Simulation summary

Compound  Case  Functional  Remark  Result
NiSi-on-NiSi(111) thermal ALD (Ni/Si-terminated starting surface, NiCl₂ pulse then SiH₃Cl pulse)  doses: 10 Pa for 2 s then 100 Pa for 10 s, with 5 s purges  a mean-field microkinetic model on RPBE//rev-vdW-DF2 (worse than guessing on published processes)  this model missed its lab check; growth from the precursor alone may be false; some by-products' volatility is assumed; no growth of NiSi; that may be false, as this functional puts deposition too far uphill  net Ni growth per cycle (100 °C) 0.00 atoms/nm²; net Si growth per cycle (100 °C) 0.00 atoms/nm²; net Ni growth per cycle (200 °C) 0.085 atoms/nm²; net Si growth per cycle (200 °C) 0.033 atoms/nm²
thermal ALD of NiSi₂ on Si-terminated NiSi₂(111) using Ni(iPr-dad)2 followed by SiH₃N(CH₃)₂  doses: 10 Pa for 2 s then 100 Pa for 10 s, with 5 s purges, iPr-dad: 1,4-diisopropyl-1,4-diazabutadiene  a mean-field microkinetic model on optB88-vdW//rev-vdW-DF2 (worse than guessing on published processes)  this model missed its lab check; growth from the precursor alone may be false; the model has no sink for the precursor's carbon, so any that stays limits growth; no growth of NiSi2, with solid Si3N4 favoured; that may be false, as this functional puts deposition too far uphill  net Ni growth per cycle (200 °C) 0.013 atoms/nm²; net Si growth per cycle (200 °C) 0.026 atoms/nm²
thermal ALD of Ni2Si on Ni-terminated δ-Ni2Si(100) (axes b < a < c) from NiCp(NO), then SiCl4, then H2  doses: 10 Pa for 2 s then 100 Pa for 10 s then 100 Pa for 10 s, with 5 s purges  a mean-field microkinetic model on optB88-vdW//rev-vdW-DF2 (worse than guessing on published processes)  this model missed its lab check; the precursor already loosens a ligand as it lands; the model has no sink for the precursor's carbon, so any that stays limits growth; self-limited growth, off the film's composition, with solid SiO2 favoured; not yet steady  net Ni growth per cycle (100 °C) 0.20 atoms/nm²; net Si growth per cycle (100 °C) 0.0098 atoms/nm²